Simulation summary

Task: estimate the r2SCAN+rVV10 with HSE06 band edges result for a WSi₂(001) (I4/mmm) contact on LiCl(100) (Fm-3m) (remark: this method failed a lab check: a barrier's change between two metals on one substrate).
Answer: n-type Schottky barrier 4.06 eV and p-type Schottky barrier 3.83 eV

Task: estimate the r2SCAN+rVV10 with HSE06 band edges result for Fm-3m Co2FeAl(111) on Fm-3m CaF2(111) (remark: this method failed a lab check: a barrier's change between two metals on one substrate).
Answer: n-type Schottky barrier 2.23 eV and p-type Schottky barrier 7.27 eV

Q: What does r2SCAN+rVV10 with HSE06 band edges give for a Ga(100) (Cmce) contact on ZnF₂(100) (P4₂/mnm) (remark: this method failed a lab check: a barrier's change between two metals on one substrate)?
A: The n-type Schottky barrier is 0.64 eV and the p-type Schottky barrier is 5.51 eV.

Q: What does r2SCAN with hybrid band edges give for amorphous Lu0.7Y0.3O1.5 on GaN (remark: a learned potential made the glass; this method failed a lab check: barrier for electrons)?
A: The electron barrier height is 1.304 eV.

Q: What does r2SCAN+rVV10 with HSE06 band edges give for Pm-3m ThTe(100) on I41/amd TiO2(112) (remark: this method failed a lab check: a barrier's change between two metals on one substrate)?
A: The n-type Schottky barrier is 0.10 eV and the p-type Schottky barrier is 3.49 eV.

Q: What does r2SCAN with HSE06 band edges give for the YRh₅–Si(111) interface (remark: this method failed its lab check)?
A: The n-type Schottky barrier is 0.53 eV and the p-type Schottky barrier is 0.59 eV.

Q: What does r2SCAN+rVV10 with HSE06 band edges give for Fm-3m Co2MnGa(110) on Pnma YScO3(001) (remark: this method failed a lab check: a barrier's change between two metals on one substrate)?
A: The n-type Schottky barrier is 2.87 eV and the p-type Schottky barrier is 3.44 eV.

Task: estimate the r2SCAN with HSE06 band edges result for TiC on SiGe(001) (remark: this method failed its lab check).
Answer: n-type Schottky barrier 0.56 eV and p-type Schottky barrier 0.47 eV

Q: What does r2SCAN with HSE06 band edges give for the PdIn–InP(100) interface (remark: this method failed a lab check: a barrier's change between two contacts on one III–V crystal; this method failed a lab check: a barrier's change between two nitrides or other such compounds on Si or Ge)?
A: The n-type Schottky barrier is 0.47 eV and the p-type Schottky barrier is 0.87 eV.

Q: What does r2SCAN with hybrid band edges give for the interface between amorphous Si₀.₅Y₀.₅O₁.₀₇N₀.₄₆ and GaN (remark: a learned potential made the glass; this method failed a lab check: barrier for electrons)?
A: The electron barrier height is 2.069 eV.

Q: What does r2SCAN+rVV10 with HSE06 band edges give for a Nb(110) (Im-3m) contact on Sc₂S₃(001) (Fddd) (remark: this method failed a lab check: a barrier's change between two metals on one substrate)?
A: The n-type Schottky barrier is 0.21 eV and the p-type Schottky barrier is 1.72 eV.

Task: estimate the r2SCAN+rVV10 with HSE06 band edges result for a NdSe(100) (Fm-3m) contact on AgAlSe₂(101) (I-42d) (remark: this method failed a lab check: a barrier's change between two metals on one substrate; 4f levels left out).
Answer: n-type Schottky barrier 0.58 eV and p-type Schottky barrier 1.73 eV

Task: estimate the r2SCAN+rVV10 with HSE06 band edges result for Ti₃C₂Cl₂/1L-HfSe₂ (remark: this method failed a lab check: a barrier's change between two contacts, against spectra).
Answer: n-type Schottky barrier 0.236 eV and p-type Schottky barrier 0.90 eV

Q: What does r2SCAN+rVV10 with HSE06 band edges give for an YSi₂(103) (I4₁/amd) contact on Sr₂Si(010) (Pnma) (remark: this method failed a lab check: a barrier's change between two metals on one substrate)?
A: The n-type Schottky barrier is 0.01 eV and the p-type Schottky barrier is 0.78 eV.

Q: What does r2SCAN+rVV10 with HSE06 band edges give for a HfSi(110) (Pnma) contact on Ag₂ZnSnS₄(001) (I-42m) (remark: this method failed a lab check: a barrier's change between two metals on one substrate)?
A: The n-type Schottky barrier is 0.34 eV and the p-type Schottky barrier is 0.98 eV.

Q: What does r2SCAN with HSE06 band edges give for the YC₂–AlN(000-1) interface (remark: this method failed its lab check)?
A: The n-type Schottky barrier is 2.70 eV and the p-type Schottky barrier is 2.91 eV.

Task: estimate the r2SCAN with HSE06 band edges result for the MnSi–Ge(111) interface.
Answer: n-type Schottky barrier 0.61 eV and p-type Schottky barrier 0.05 eV

Q: What does r2SCAN with HSE06 band edges give for Hf5Si3 on Si(110), with segregated Ge (remark: this method failed its lab check)?
A: The n-type Schottky barrier is 0.43 eV and the p-type Schottky barrier is 0.69 eV.

Q: What does r2SCAN+rVV10 with HSE06 band edges give for a Pd₄Se(001) (P-42₁c) contact on NaI(100) (Fm-3m) (remark: this method failed a lab check: a barrier's change between two metals on one substrate)?
A: The n-type Schottky barrier is 1.96 eV and the p-type Schottky barrier is 2.50 eV.

Q: What does r2SCAN with HSE06 band edges give for the YIr–H-terminated diamond(111) interface (remark: this method failed its lab check)?
A: The n-type Schottky barrier is 3.41 eV and the p-type Schottky barrier is 1.88 eV.

Task: estimate the r2SCAN+rVV10 with HSE06 band edges result for Na(110) on ZrO2(001) (tetragonal zirconia structure).
Answer: n-type Schottky barrier 0.57 eV

Task: estimate the r2SCAN with hybrid band edges result for the interface between amorphous Nb₀.₉Er₀.₁O₁.₇₅N₀.₄₄ and 4H-SiC (remark: a learned potential made the glass; this method failed a lab check: barrier for electrons; 4f levels left out).
Answer: electron barrier height -0.578 eV

Q: What does r2SCAN with HSE06 band edges give for CaAg on BP(001) (remark: this method failed its lab check)?
A: The n-type Schottky barrier is 0.58 eV and the p-type Schottky barrier is 1.36 eV.

Task: estimate the r2SCAN with HSE06 band edges result for the PtSi–Si(110) interface, with Er segregation (remark: this method failed its lab check; 4f levels left out).
Answer: n-type Schottky barrier 0.56 eV and p-type Schottky barrier 0.56 eV